Relaxed structures from a DFT study of Sn at the coincidence interface of Ir(111) with β-Si3N4(0001)

They can include metastable forms and reference structures, such as a clean host or a free molecule. Learned potentials proposed many of the starting structures, and made any amorphous part.

A periodic cell (Ir124N96Si72Sn), relaxed in r2SCAN with the first 67 atoms held:
293
Lattice="13.5935 0 0 -6.7967 11.7723 0 -0.6622 -0.2067 22.9038" pbc="T T T"
Ir -0.175 1.789 1.442
Ir 5.171 1.795 1.435
Ir 10.735 1.868 1.389
Ir 0.954 4.197 1.37
Ir -2.969 6.338 1.383
Ir -3.002 11.196 1.44
Ir -0.253 11.193 1.434
Ir 9.219 4.051 1.47
Ir 7.773 6.46 1.53
Ir -0.32 6.565 1.455
Ir 2.485 6.605 1.521
Ir 5.256 11.116 1.526
Ir -1.621 4.132 1.635
Ir 3.691 4.161 1.587
Ir 6.486 4.155 1.584
Ir -4.312 8.729 1.578
Ir 1.13 8.877 1.57
Ir 3.842 8.855 1.643
Ir -5.702 11.151 1.582
Ir 2.544 11.29 1.57
Ir 2.469 1.737 1.694
Ir 7.839 1.787 1.68
Ir 5.148 6.513 1.658
Ir 6.515 8.815 1.656
Ir -1.596 8.893 1.679
Si 2.797 -0.15 20.997
N 4.523 0.003 20.964
N 11.264 1.145 21
N 2.027 1.412 20.97
N 6.979 1.462 20.963
Si 5.244 1.575 20.997
N 0.154 5.288 21.009
N 8.917 5.367 21.014
N -2.249 8.92 20.965
N 1.953 9.21 21.017
N 6.962 9.413 21.047
Si -1.275 10.36 20.984
Si -1.239 2.528 21.108
Si 9.57 3.732 21.108
N 4.636 4.958 21.062
Si -1.589 5.54 21.111
Si 5.614 6.447 21.135
Si 2.742 7.613 21.112
Si 5.185 9.518 21.121
N -2.284 3.933 21.216
N 4.514 7.858 21.194
N 8.872 -0.081 22.366
Si 10.645 0.282 22.378
Si 7.887 1.444 22.43
Si 1.595 2.211 22.436
N 4.719 2.359 22.413
N 2.426 3.825 22.381
Si 4.23 4.003 22.446
Si 1.222 5.179 22.379
Si 8.481 6.345 22.387
N 6.786 6.453 22.375
N 2.162 6.594 22.355
N -4.546 8.063 22.375
Si -2.733 8.147 22.429
Si -5.604 9.538 22.435
Si 1.342 10.043 22.408
N -0.333 10.408 22.403
N 4.593 10.528 22.363
N -4.419 10.777 22.409
N -0.151 2.511 22.5
N 9.013 2.805 22.5
N -2.12 6.487 22.5
Ir 11.981 1.028 3.635
Ir 1.071 5.693 3.63
Ir 9.273 5.689 3.643
Ir 3.865 0.974 3.737
Ir 6.497 0.971 3.743
Ir 5.144 3.343 3.744
Ir 1.108 10.446 3.74
Ir -1.623 10.465 3.741
Ir 1.069 0.995 3.797
Ir 9.279 1.035 3.808
Ir -0.257 3.341 3.786
Ir 2.429 3.343 3.835
Ir 7.904 3.368 3.785
Ir 10.619 3.363 3.807
Ir -1.612 5.691 3.795
Ir 3.772 5.712 3.777
Ir 6.521 5.684 3.796
Ir -2.971 8.033 3.805
Ir 7.908 8.03 3.762
Ir -0.248 8.05 3.77
Ir 2.437 8.076 3.771
Ir 5.168 8.066 3.825
Ir -4.332 10.402 3.754
Ir 6.55 10.424 3.804
Ir 3.839 10.455 3.765
Ir 7.905 0.227 5.937
Ir -0.278 0.209 6.011
Ir 2.44 0.197 5.958
Ir 5.165 0.22 5.99
Ir 10.632 0.206 5.982
Ir -1.624 2.548 5.973
Ir 1.086 2.56 6.02
Ir 3.809 2.559 5.989
Ir 6.545 2.567 5.969
Ir 9.264 2.591 6.007
Ir -3.002 4.941 5.978
Ir -0.257 4.928 5.954
Ir 2.447 4.932 5.978
Ir 5.162 4.911 5.953
Ir 7.887 4.939 5.988
Ir -4.364 7.268 5.954
Ir -1.613 7.264 5.954
Ir 1.124 7.277 5.975
Ir 3.798 7.279 6.01
Ir 6.529 7.271 6.016
Ir -5.698 9.623 5.981
Ir -2.991 9.622 5.955
Ir -0.266 9.633 5.951
Ir 2.455 9.642 5.967
Ir 5.185 9.634 6.026
Ir -1.612 4.151 8.147
Ir -0.254 6.493 8.141
Ir -1.63 8.82 8.118
Ir 1.094 8.84 8.138
Ir -2.983 11.178 8.134
Ir 2.477 11.205 8.147
Ir -0.192 11.251 8.142
Ir 2.473 1.759 8.21
Ir 5.184 1.788 8.184
Ir 7.915 1.795 8.182
Ir 10.647 1.796 8.217
Ir 1.079 4.147 8.193
Ir 3.808 4.141 8.155
Ir 6.53 4.134 8.181
Ir 9.258 4.162 8.216
Ir -3.049 6.533 8.197
Ir 5.153 6.464 8.186
Ir -4.349 8.831 8.228
Ir 3.792 8.838 8.19
Ir 6.518 8.845 8.223
Ir -5.712 11.22 8.222
Ir -0.262 1.762 8.257
Ir 2.417 6.477 8.342
Ir 7.901 6.521 8.26
Ir 5.172 11.171 8.323
Ir -1.677 5.816 10.248
Ir -1.478 10.393 10.175
Ir 9.292 0.991 10.321
Ir -0.292 8.036 10.291
Ir 5.08 8.001 10.337
Ir 1.168 10.387 10.348
Ir -4.343 10.458 10.345
Ir 3.978 0.869 10.396
Ir 6.715 0.98 10.442
Ir -0.305 3.286 10.389
Ir 5.25 3.263 10.428
Ir 7.95 3.362 10.418
Ir 10.661 3.423 10.423
Ir 6.527 5.684 10.388
Ir 11.907 0.943 10.488
Ir 1.131 1.038 10.489
Ir 3.816 5.596 10.471
Ir 9.207 5.809 10.504
Ir 7.85 8.108 10.495
Ir 6.57 10.41 10.505
Sn 2.463 3.329 10.613
Ir 0.938 5.68 10.59
Ir -2.943 8.208 10.591
Ir 2.313 8.002 10.671
Ir 3.786 10.357 10.669
N 2.169 9.662 11.967
Si 5.192 1.817 12.43
N 7.016 9.305 12.368
Si 5.252 9.524 12.447
Si -1.434 10.377 12.443
N 4.326 0.191 12.491
N 11.582 1.092 12.514
N 1.673 1.215 12.529
N 6.818 1.312 12.517
Si -1.18 2.583 12.503
Si 9.363 3.757 12.457
N -2.409 3.869 12.513
N 8.983 5.415 12.526
Si -1.584 5.526 12.503
N 0.139 5.454 12.534
Si 5.792 6.309 12.474
Si 3.229 6.904 12.517
N 4.785 7.824 12.474
N -2.342 8.896 12.495
Si -4.209 11.548 12.456
N 4.261 5.41 12.658
Si 1.549 10.219 13.646
N 9.08 0.043 13.691
N 2.204 3.9 13.738
N -0.244 10.318 13.748
Si 10.864 0.212 13.786
Si 7.959 1.412 13.784
Si 1.452 2.276 13.839
N -4.572 7.861 13.84
Si -5.583 9.285 13.82
N 4.716 2.632 13.887
N 8.943 2.87 13.882
Si 3.922 4.186 13.893
Si 1.151 5.341 13.874
Si 8.387 6.247 13.88
N -2.106 6.408 13.913
N 2.241 6.741 13.916
Si -2.825 8.014 13.857
N 4.761 10.358 13.884
N -4.561 10.678 13.915
N -0.241 2.629 13.959
N 6.636 6.32 13.956
N 2.008 9.313 15.144
N 4.522 0.014 15.215
Si -1.227 10.327 15.239
N 11.322 1.05 15.279
N 2.003 1.44 15.289
N 6.995 1.441 15.271
Si 5.236 1.655 15.272
Si -1.265 2.509 15.338
Si 9.516 3.738 15.307
N -2.316 3.927 15.303
N 4.487 5 15.339
N 0.183 5.386 15.329
N 8.832 5.362 15.331
Si -1.588 5.547 15.333
Si 5.559 6.41 15.335
Si 2.734 7.691 15.273
N 4.511 7.851 15.254
N -2.266 8.887 15.287
N 6.999 9.285 15.277
Si 5.244 9.472 15.303
Si -4.05 11.593 15.291
Si 1.534 10.159 16.64
N 9.046 0.005 16.673
Si 10.811 0.19 16.705
Si 7.996 1.438 16.698
Si 1.516 2.317 16.721
N 4.75 2.51 16.722
N 9.025 2.883 16.75
N 2.24 3.944 16.721
Si 1.198 5.389 16.737
Si 8.323 6.232 16.745
N 2.218 6.85 16.727
N -4.551 7.855 16.735
Si -2.785 8.042 16.723
Si -5.598 9.287 16.719
N -0.233 10.316 16.673
N 4.745 10.341 16.736
N -4.565 10.737 16.725
N -0.253 2.485 16.765
Si 4.006 4.123 16.757
N -2.059 6.421 16.767
N 6.551 6.405 16.769
N 4.517 0.006 18.117
N 7.01 1.455 18.141
Si 5.237 1.629 18.147
N -2.264 8.893 18.149
N 2.014 9.294 18.11
Si -1.231 10.342 18.121
N 11.321 1.043 18.151
N 2.007 1.446 18.152
Si -1.245 2.492 18.2
Si 9.541 3.744 18.192
N -2.287 3.929 18.22
N 4.527 4.979 18.193
N 0.205 5.395 18.174
N 8.801 5.357 18.178
Si -1.564 5.552 18.202
Si 5.558 6.429 18.21
Si 2.746 7.676 18.173
N 4.511 7.858 18.198
N 6.997 9.314 18.165
Si 5.227 9.48 18.187
Si -4.049 11.594 18.15
N 9.051 0 19.614
Si 10.815 0.194 19.587
Si 8.012 1.446 19.573
Si 1.519 2.319 19.585
N -0.252 2.482 19.64
N 4.747 2.496 19.583
N 9.04 2.896 19.637
N 2.253 3.944 19.644
Si 4.035 4.119 19.627
Si 1.201 5.379 19.6
Si 8.32 6.23 19.606
N -2.048 6.415 19.642
N 6.56 6.431 19.636
N 2.249 6.808 19.608
N -4.559 7.859 19.638
Si -2.785 8.034 19.58
Si -5.606 9.312 19.607
Si 1.523 10.142 19.567
N -0.236 10.332 19.556
N 4.727 10.345 19.617
N -4.554 10.736 19.582

A periodic cell (Ir124N96Si72Sn), relaxed in r2SCAN with the first 67 atoms held:
293
Lattice="13.5935 0 0 -6.7967 11.7723 0 -0.6622 -0.2067 22.9038" pbc="T T T"
Ir -0.175 1.789 1.442
Ir 5.171 1.795 1.435
Ir 10.735 1.868 1.389
Ir 0.954 4.197 1.37
Ir -2.969 6.338 1.383
Ir -3.002 11.196 1.44
Ir -0.253 11.193 1.434
Ir 9.219 4.051 1.47
Ir 7.773 6.46 1.53
Ir -0.32 6.565 1.455
Ir 2.485 6.605 1.521
Ir 5.256 11.116 1.526
Ir -1.621 4.132 1.635
Ir 3.691 4.161 1.587
Ir 6.486 4.155 1.584
Ir -4.312 8.729 1.578
Ir 1.13 8.877 1.57
Ir 3.842 8.855 1.643
Ir -5.702 11.151 1.582
Ir 2.544 11.29 1.57
Ir 2.469 1.737 1.694
Ir 7.839 1.787 1.68
Ir 5.148 6.513 1.658
Ir 6.515 8.815 1.656
Ir -1.596 8.893 1.679
Si 2.797 -0.15 20.997
N 4.523 0.003 20.964
N 11.264 1.145 21
N 2.027 1.412 20.97
N 6.979 1.462 20.963
Si 5.244 1.575 20.997
N 0.154 5.288 21.009
N 8.917 5.367 21.014
N -2.249 8.92 20.965
N 1.953 9.21 21.017
N 6.962 9.413 21.047
Si -1.275 10.36 20.984
Si -1.239 2.528 21.108
Si 9.57 3.732 21.108
N 4.636 4.958 21.062
Si -1.589 5.54 21.111
Si 5.614 6.447 21.135
Si 2.742 7.613 21.112
Si 5.185 9.518 21.121
N -2.284 3.933 21.216
N 4.514 7.858 21.194
N 8.872 -0.081 22.366
Si 10.645 0.282 22.378
Si 7.887 1.444 22.43
Si 1.595 2.211 22.436
N 4.719 2.359 22.413
N 2.426 3.825 22.381
Si 4.23 4.003 22.446
Si 1.222 5.179 22.379
Si 8.481 6.345 22.387
N 6.786 6.453 22.375
N 2.162 6.594 22.355
N -4.546 8.063 22.375
Si -2.733 8.147 22.429
Si -5.604 9.538 22.435
Si 1.342 10.043 22.408
N -0.333 10.408 22.403
N 4.593 10.528 22.363
N -4.419 10.777 22.409
N -0.151 2.511 22.5
N 9.013 2.805 22.5
N -2.12 6.487 22.5
Ir 11.984 1.029 3.637
Ir 1.073 5.69 3.634
Ir 9.279 5.683 3.64
Ir 3.865 0.973 3.737
Ir 6.496 0.97 3.741
Ir 5.147 3.343 3.746
Ir -4.333 10.392 3.739
Ir 1.108 10.448 3.73
Ir -1.629 10.461 3.743
Ir 1.074 0.989 3.798
Ir 9.281 1.036 3.804
Ir -0.257 3.344 3.789
Ir 2.43 3.341 3.832
Ir 7.908 3.374 3.793
Ir 10.626 3.365 3.81
Ir -1.612 5.696 3.785
Ir 3.775 5.71 3.783
Ir 6.525 5.683 3.781
Ir -2.967 8.029 3.801
Ir -0.247 8.044 3.769
Ir 7.908 8.029 3.769
Ir 2.438 8.074 3.767
Ir 5.172 8.06 3.821
Ir 6.556 10.42 3.799
Ir 3.846 10.451 3.769
Ir 7.908 0.226 5.936
Ir -4.357 7.264 5.947
Ir -2.974 9.63 5.936
Ir -0.254 9.635 5.943
Ir -0.277 0.202 6.01
Ir 2.44 0.21 5.974
Ir 5.176 0.225 5.983
Ir 10.633 0.205 5.985
Ir -1.621 2.542 5.976
Ir 1.083 2.554 6.009
Ir 3.814 2.556 5.981
Ir 6.546 2.561 5.966
Ir 9.266 2.583 6.001
Ir -2.988 4.934 5.982
Ir -0.241 4.914 5.972
Ir 2.453 4.93 5.97
Ir 5.153 4.901 5.971
Ir 7.888 4.93 5.972
Ir -1.607 7.258 5.956
Ir 1.127 7.277 5.974
Ir 3.803 7.28 6.009
Ir 6.528 7.262 6.011
Ir -5.694 9.621 5.986
Ir 2.453 9.639 5.96
Ir 5.174 9.638 5.999
Ir -0.243 6.487 8.133
Ir -1.615 8.826 8.118
Ir 1.099 8.841 8.139
Ir -2.966 11.178 8.114
Ir 2.485 11.201 8.147
Ir -0.188 11.25 8.143
Ir 2.475 1.749 8.23
Ir 5.197 1.787 8.176
Ir 7.916 1.799 8.189
Ir 10.648 1.791 8.214
Ir -1.605 4.145 8.157
Ir 1.097 4.145 8.199
Ir 3.801 4.133 8.179
Ir 6.548 4.138 8.182
Ir 9.269 4.152 8.219
Ir -3.047 6.538 8.194
Ir 5.163 6.47 8.192
Ir 7.907 6.491 8.188
Ir -4.335 8.837 8.182
Ir 3.801 8.84 8.186
Ir 6.527 8.831 8.212
Ir -5.709 11.204 8.225
Ir -0.268 1.754 8.256
Ir 2.424 6.485 8.339
Ir 5.177 11.164 8.326
Ir -1.667 5.829 10.249
Ir -1.489 10.419 10.174
Ir 9.291 0.995 10.324
Ir 2.447 3.33 10.334
Ir -0.271 8.028 10.289
Ir 5.034 7.976 10.333
Ir -4.306 10.472 10.328
Ir 3.928 0.919 10.399
Ir 6.717 0.979 10.445
Ir -0.228 3.254 10.418
Ir 5.217 3.281 10.406
Ir 7.946 3.368 10.414
Ir 10.687 3.414 10.421
Ir 6.507 5.692 10.404
Ir 1.173 10.39 10.35
Ir 11.889 0.945 10.488
Ir 1.176 1.038 10.5
Ir 3.803 5.547 10.475
Ir 9.233 5.766 10.495
Ir 6.582 10.405 10.468
Ir 0.971 5.616 10.573
Ir -2.863 8.202 10.58
Ir 2.302 8 10.659
Ir 3.807 10.352 10.675
Sn 7.925 8.097 10.796
N 2.165 9.662 11.969
Si 5.166 1.834 12.416
Si -1.437 10.39 12.443
N 4.319 0.199 12.497
N 11.575 1.085 12.521
N 1.686 1.22 12.508
N 6.801 1.343 12.505
Si -1.175 2.569 12.502
Si 9.379 3.751 12.461
N -2.395 3.862 12.509
N 0.144 5.418 12.522
N 8.993 5.404 12.539
Si -1.579 5.521 12.5
Si 5.751 6.291 12.487
Si 3.202 6.891 12.506
N 4.753 7.816 12.477
N -2.329 8.903 12.5
N 6.939 9.373 12.497
Si 5.201 9.528 12.481
Si -4.209 11.536 12.464
N 4.23 5.392 12.652
Si 1.542 10.223 13.646
N 9.06 0.053 13.687
N -0.249 10.333 13.75
Si 10.841 0.22 13.795
Si 7.943 1.421 13.78
Si 1.457 2.288 13.825
N 2.191 3.904 13.774
N -4.601 7.871 13.809
N 4.703 2.636 13.884
N 8.943 2.87 13.883
Si 3.898 4.182 13.894
Si 1.145 5.33 13.876
Si 8.374 6.237 13.884
N -2.107 6.412 13.906
N 2.223 6.742 13.913
Si -2.833 8.02 13.85
Si -5.618 9.314 13.879
N 4.701 10.357 13.916
N -4.565 10.684 13.933
N -0.242 2.613 13.958
N 6.619 6.314 13.957
N 1.994 9.314 15.144
N 4.518 0.019 15.219
Si -1.235 10.332 15.238
N 11.31 1.056 15.285
N 2 1.445 15.284
N 6.985 1.451 15.268
Si 5.226 1.662 15.268
Si -1.268 2.509 15.337
Si 9.514 3.739 15.308
N -2.32 3.93 15.3
N 4.476 5.002 15.339
N 0.173 5.389 15.329
N 8.826 5.365 15.334
Si -1.594 5.551 15.332
Si 5.546 6.409 15.342
Si 2.721 7.691 15.269
N 4.499 7.851 15.261
N -2.279 8.89 15.285
N 6.978 9.297 15.322
Si 5.219 9.477 15.323
Si -4.053 11.603 15.302
Si 1.526 10.16 16.639
N 9.036 0.008 16.671
Si 10.8 0.195 16.711
Si 7.988 1.442 16.695
Si 1.512 2.32 16.717
N 4.744 2.513 16.722
N 9.02 2.886 16.75
N 2.232 3.947 16.73
Si 1.19 5.39 16.737
Si 8.315 6.235 16.748
N 2.209 6.851 16.726
N -4.559 7.86 16.732
Si -2.791 8.045 16.723
Si -5.604 9.295 16.744
N -0.241 10.317 16.672
N -4.569 10.742 16.734
N -0.258 2.486 16.764
Si 3.998 4.127 16.758
N -2.067 6.424 16.766
N 6.544 6.406 16.771
N 4.729 10.345 16.754
N 4.514 0.009 18.119
N 7.005 1.459 18.14
Si 5.233 1.632 18.146
N -2.269 8.895 18.149
N 2.008 9.295 18.109
Si -1.235 10.344 18.122
N 11.315 1.048 18.155
N 2.004 1.449 18.151
Si -1.249 2.494 18.2
Si 9.537 3.746 18.191
N -2.291 3.932 18.218
N 4.522 4.981 18.194
N 0.2 5.397 18.175
N 8.797 5.36 18.179
Si -1.569 5.554 18.201
Si 5.553 6.43 18.213
Si 2.741 7.677 18.172
N 4.506 7.86 18.202
N 6.991 9.317 18.183
Si 5.22 9.482 18.197
Si -4.051 11.599 18.155
N 9.047 0.001 19.613
Si 10.811 0.196 19.589
Si 8.01 1.447 19.571
Si 1.518 2.321 19.585
N -0.254 2.483 19.64
N 4.744 2.497 19.584
N 9.037 2.897 19.636
N 2.251 3.945 19.647
Si 4.033 4.119 19.628
Si 1.199 5.38 19.599
Si 8.318 6.231 19.608
N -2.05 6.416 19.642
N 6.559 6.431 19.636
N 2.246 6.809 19.608
N -4.56 7.86 19.639
Si -2.786 8.034 19.581
Si -5.606 9.313 19.615
Si 1.52 10.143 19.567
N -0.239 10.332 19.555
N 4.722 10.347 19.624
N -4.554 10.737 19.585

A periodic cell (Ir124N96Si72Sn), relaxed in r2SCAN with the first 67 atoms held:
293
Lattice="13.5935 0 0 -6.7967 11.7723 0 -0.6622 -0.2067 22.9038" pbc="T T T"
Ir -0.175 1.789 1.442
Ir 5.171 1.795 1.435
Ir 10.735 1.868 1.389
Ir 0.954 4.197 1.37
Ir -2.969 6.338 1.383
Ir -3.002 11.196 1.44
Ir -0.253 11.193 1.434
Ir 9.219 4.051 1.47
Ir 7.773 6.46 1.53
Ir -0.32 6.565 1.455
Ir 2.485 6.605 1.521
Ir 5.256 11.116 1.526
Ir -1.621 4.132 1.635
Ir 3.691 4.161 1.587
Ir 6.486 4.155 1.584
Ir -4.312 8.729 1.578
Ir 1.13 8.877 1.57
Ir 3.842 8.855 1.643
Ir -5.702 11.151 1.582
Ir 2.544 11.29 1.57
Ir 2.469 1.737 1.694
Ir 7.839 1.787 1.68
Ir 5.148 6.513 1.658
Ir 6.515 8.815 1.656
Ir -1.596 8.893 1.679
Si 2.797 -0.15 20.997
N 4.523 0.003 20.964
N 11.264 1.145 21
N 2.027 1.412 20.97
N 6.979 1.462 20.963
Si 5.244 1.575 20.997
N 0.154 5.288 21.009
N 8.917 5.367 21.014
N -2.249 8.92 20.965
N 1.953 9.21 21.017
N 6.962 9.413 21.047
Si -1.275 10.36 20.984
Si -1.239 2.528 21.108
Si 9.57 3.732 21.108
N 4.636 4.958 21.062
Si -1.589 5.54 21.111
Si 5.614 6.447 21.135
Si 2.742 7.613 21.112
Si 5.185 9.518 21.121
N -2.284 3.933 21.216
N 4.514 7.858 21.194
N 8.872 -0.081 22.366
Si 10.645 0.282 22.378
Si 7.887 1.444 22.43
Si 1.595 2.211 22.436
N 4.719 2.359 22.413
N 2.426 3.825 22.381
Si 4.23 4.003 22.446
Si 1.222 5.179 22.379
Si 8.481 6.345 22.387
N 6.786 6.453 22.375
N 2.162 6.594 22.355
N -4.546 8.063 22.375
Si -2.733 8.147 22.429
Si -5.604 9.538 22.435
Si 1.342 10.043 22.408
N -0.333 10.408 22.403
N 4.593 10.528 22.363
N -4.419 10.777 22.409
N -0.151 2.511 22.5
N 9.013 2.805 22.5
N -2.12 6.487 22.5
Ir 11.98 1.026 3.633
Ir 1.072 5.691 3.631
Ir 9.273 5.687 3.646
Ir 3.86 0.969 3.742
Ir 6.497 0.969 3.74
Ir -4.333 10.392 3.744
Ir 1.105 10.447 3.735
Ir -1.626 10.466 3.739
Ir 1.072 0.987 3.798
Ir 9.276 1.034 3.812
Ir -0.267 3.343 3.798
Ir 2.427 3.34 3.826
Ir 5.152 3.339 3.755
Ir 7.907 3.367 3.786
Ir 10.614 3.365 3.805
Ir -1.617 5.699 3.783
Ir 3.774 5.707 3.778
Ir 6.526 5.686 3.787
Ir -2.971 8.033 3.809
Ir -0.253 8.047 3.77
Ir 7.906 8.03 3.769
Ir 2.437 8.078 3.774
Ir 5.17 8.063 3.822
Ir 6.55 10.42 3.804
Ir 3.84 10.459 3.761
Ir 7.902 0.227 5.943
Ir 6.525 2.574 5.948
Ir 2.453 9.621 5.941
Ir -0.284 0.203 6.016
Ir 2.433 0.213 5.978
Ir 5.168 0.216 5.994
Ir 10.628 0.206 5.993
Ir -1.614 2.55 5.955
Ir 1.081 2.557 6.008
Ir 3.806 2.556 5.979
Ir 9.264 2.587 6.013
Ir -2.992 4.935 5.983
Ir -0.244 4.92 5.97
Ir 2.449 4.928 5.968
Ir 5.147 4.908 5.97
Ir 7.883 4.938 5.986
Ir -4.364 7.265 5.952
Ir -1.611 7.26 5.958
Ir 1.119 7.269 5.97
Ir 3.797 7.274 6.007
Ir 6.524 7.265 6.016
Ir -5.698 9.625 5.979
Ir -2.995 9.624 5.955
Ir -0.266 9.634 5.951
Ir 5.176 9.631 6.023
Ir -0.253 6.49 8.133
Ir -1.631 8.826 8.12
Ir 1.093 8.836 8.132
Ir -2.988 11.181 8.132
Ir 2.463 11.184 8.126
Ir 2.469 1.756 8.227
Ir 5.192 1.785 8.178
Ir 7.901 1.808 8.161
Ir 10.642 1.794 8.197
Ir -1.611 4.148 8.159
Ir 1.088 4.145 8.201
Ir 3.798 4.133 8.181
Ir 6.536 4.129 8.175
Ir 9.26 4.154 8.227
Ir -3.046 6.535 8.191
Ir 5.15 6.461 8.183
Ir -4.35 8.829 8.229
Ir 3.789 8.832 8.191
Ir 6.513 8.844 8.227
Ir -5.718 11.216 8.223
Ir -0.183 11.256 8.158
Ir -0.278 1.758 8.255
Ir 2.417 6.484 8.344
Ir 7.903 6.522 8.253
Ir 5.158 11.171 8.333
Ir -1.498 10.416 10.175
Ir 2.452 3.337 10.335
Ir -1.669 5.844 10.253
Ir -0.289 8.028 10.289
Ir 5.084 7.971 10.332
Ir 1.141 10.328 10.347
Ir -4.344 10.451 10.349
Ir 3.92 0.915 10.399
Ir 6.699 0.971 10.449
Ir -0.24 3.263 10.411
Ir 5.223 3.28 10.41
Ir 7.94 3.427 10.432
Ir 10.681 3.482 10.417
Ir 6.528 5.683 10.391
Ir 11.945 0.925 10.494
Sn 9.319 0.988 10.532
Ir 1.173 1.052 10.5
Ir 3.807 5.548 10.479
Ir 9.216 5.814 10.504
Ir 7.847 8.111 10.479
Ir 6.57 10.411 10.501
Ir 0.972 5.616 10.571
Ir -2.941 8.217 10.596
Ir 2.314 7.97 10.661
Ir 3.794 10.29 10.682
N 2.156 9.619 11.976
Si 5.173 1.834 12.421
N 7.007 9.32 12.373
Si -1.433 10.395 12.441
N 4.32 0.204 12.493
N 11.607 1.093 12.539
N 1.693 1.241 12.505
N 6.799 1.324 12.528
Si -1.173 2.589 12.505
Si 9.375 3.797 12.471
N -2.396 3.883 12.509
N 0.158 5.426 12.522
N 9.001 5.448 12.538
Si -1.565 5.537 12.503
Si 5.796 6.302 12.478
Si 3.238 6.891 12.513
N 4.79 7.813 12.473
N -2.336 8.908 12.494
Si 5.246 9.517 12.46
Si -4.207 11.556 12.456
N 4.265 5.396 12.651
Si 1.548 10.217 13.641
N 9.081 0.058 13.661
N -0.243 10.33 13.749
Si 10.878 0.217 13.798
Si 7.947 1.428 13.793
Si 1.466 2.303 13.824
N 2.207 3.915 13.771
N -4.569 7.878 13.845
Si -5.586 9.297 13.82
N 4.713 2.639 13.886
N 8.945 2.884 13.881
Si 3.917 4.189 13.892
Si 1.16 5.339 13.875
Si 8.391 6.265 13.889
N -2.088 6.421 13.911
N 2.246 6.745 13.912
Si -2.819 8.025 13.855
N 4.754 10.356 13.895
N -4.57 10.694 13.913
N -0.232 2.637 13.959
N 6.64 6.324 13.96
N 2.008 9.32 15.142
N 4.522 0.02 15.214
Si -1.227 10.335 15.239
N 11.326 1.056 15.287
N 2.005 1.451 15.279
N 6.993 1.45 15.276
Si 5.232 1.663 15.269
Si -1.257 2.517 15.336
Si 9.521 3.748 15.311
N -2.311 3.935 15.302
N 4.491 5.005 15.339
N 0.186 5.396 15.328
N 8.838 5.372 15.335
Si -1.582 5.556 15.333
Si 5.561 6.412 15.338
Si 2.736 7.695 15.269
N 4.513 7.854 15.257
N -2.264 8.895 15.288
N 6.999 9.291 15.28
Si 5.244 9.474 15.311
Si -4.053 11.605 15.29
Si 1.534 10.163 16.639
N 9.047 0.01 16.667
Si 10.813 0.194 16.71
Si 7.998 1.444 16.701
Si 1.52 2.323 16.716
N 4.75 2.514 16.722
N 2.242 3.95 16.729
Si 1.2 5.394 16.736
Si 8.326 6.238 16.75
N 2.219 6.856 16.724
N -4.549 7.861 16.738
Si -2.783 8.048 16.723
Si -5.596 9.293 16.72
N -0.232 10.322 16.673
N 4.745 10.344 16.741
N -4.565 10.744 16.723
N -0.25 2.49 16.765
N 9.027 2.889 16.75
Si 4.007 4.13 16.756
N -2.057 6.426 16.767
N 6.553 6.409 16.771
N 4.518 0.009 18.116
N 2.009 1.45 18.149
N 7.011 1.459 18.142
Si 5.237 1.632 18.146
N 2.015 9.298 18.109
Si -1.23 10.346 18.122
Si -4.049 11.598 18.149
N 11.322 1.047 18.154
Si -1.243 2.496 18.2
Si 9.543 3.748 18.193
N -2.285 3.933 18.22
N 4.529 4.982 18.194
N 0.206 5.399 18.173
N 8.803 5.361 18.18
Si -1.563 5.556 18.202
Si 5.559 6.431 18.211
Si 2.747 7.679 18.172
N 4.512 7.861 18.2
N -2.264 8.897 18.15
N 6.998 9.318 18.166
Si 5.228 9.482 18.19
N 9.051 0.002 19.613
Si 10.815 0.196 19.588
Si 8.013 1.448 19.573
Si 1.521 2.321 19.584
N -0.251 2.483 19.641
N 4.747 2.498 19.583
N 9.04 2.897 19.636
N 2.254 3.945 19.645
Si 4.036 4.12 19.626
Si 1.202 5.381 19.599
Si 8.32 6.232 19.608
N -2.048 6.417 19.642
N 6.561 6.433 19.637
N 2.249 6.81 19.607
N -4.559 7.861 19.639
Si -2.785 8.035 19.58
Si -5.605 9.313 19.608
Si 1.523 10.144 19.567
N -0.236 10.333 19.557
N 4.727 10.347 19.619
N -4.553 10.738 19.581
